Simulation summary

Calculations on Ni₄Pd₄Co (space group I4/mmm) with PBEsol yield a density of electronic states g(E) within roughly 0.4 eV on either side of the Fermi level of 1.355 states/eV per atom, a spin polarization ratio near the Fermi energy of -66.83 % and a maximum local spin moment of 2.050 μ_B.
Calculations on substitutional Re in palladium (Pd) (space group Fm-3m) (Re doping level: 12.5%) with HISS (remark: doubtful) yield a total magnetic moment per cell of 2.284 μ_B.